Simulation summary

non-crystalline In-Ga oxide of metal composition In:Ga = 1:2, H atom (neighbours Ga at 1.80 Å (which has 4 O), In at 2.09 Å (5 O), In at 2.38 Å (5 O); nearest O at 2.51 and 2.54 Å) at interstitial H (charge -1; as H on metal; nearest metals Ga at 1.8 Å, In at 2.1 Å, In at 2.4 Å, In at 3.3 Å and Ga at 3.5 Å) / r2SCAN (remark: such values missed their lab check, which had only other elements; a learned potential made the glass; usually not the lowest form at this charge; includes a lasting rearrangement of the glass) / C_Q(²H): 0.043 MHz / ηQ: 0.35